Calculated properties

| Formula | Space group | System | Method | Remark | Result |
|---|---|---|---|---|---|
| ordered PbTe₀.₇₅S₀.₂₅ | No. 166 | temperature: 600, bands: hse06, carriers: holes, doping: 19 | strained cells' levels (r²SCAN, without spin-orbit coupling) | - | hole deformation potential 3.6 eV |
| LiAg3Sc4S8 | R-3m | - | r2SCAN | - | calculated density 4.17 g cm⁻³; energy relative to the most stable decomposition products 28 meV per atom; cohesive energy 4.67 eV/atom |
| La₂VO₅ | No. 62 | temperature: 300 | Boltzmann equation in r²SCAN+U | - | mean fractional phonon linewidth ⟨Γ/ω⟩ at T = 300 K from r²SCAN+U 4.4 %; coherence fraction κC/κL at 300 K (r2SCAN+U, BTE) 18.66 % |
| KTlIn₂Te₄ | No. 97 | - | r²SCAN+rVV10 | - | calculated bandgap 1.49 eV |
| Co3BeSi4 | C2/m | - | PBEsol | - | V/N 11.6 Å^3/atom |
| Mg₂ZrAlB₈ | No. 10 | - | r2SCAN | - | enthalpy of formation -0.27 eV/atom |
| scandium tungstate(100) | No. 60 | - | r2SCAN | - | E_surf 0.40 J m⁻² |
| ScRhSn | No. 189 | - | r2SCAN | - | calculated density 7.91 g cm⁻³; cohesive energy 5.15 eV/atom; total DOS at the Fermi energy 0.524 per eV per atom |
| Pt₅AlI₂ | No. 139 | - | r²SCAN+D4 | - | bulk modulus K 51 GPa |
| KIr4O8 | I4/m | (130) surface | PBEsol | - | E_vac − EF 5.17 eV |
| Ba₄ZrN₄ | No. 2 | - | r2SCAN | - | V/N 22.6 Å^3/atom |
| CaCu₂SnGeTe₄ | No. 1 | - | r²SCAN+rVV10 | without LO-TO splitting | highest optical phonon frequency at Γ 194 1/cm |
| BiSbS₃(201) | No. 62 | - | r²SCAN+rVV10 | - | E_surf 0.34 J m⁻² |
| Mg2AlF7 | C2/m | - | DD-RSH-CAM | - | calculated bandgap 14.23 eV |
| Ta₃V₃C | No. 227 | - | r2SCAN | - | bulk modulus K 229 GPa |
| CaHgTi₂O₆ | No. 137 | - | r²SCAN with the gap of HSE06, with independent particles | - | thin-film extinction coefficient (k) at λ = 633 nm 0.00; film refractive index at 633 nm 2.52 |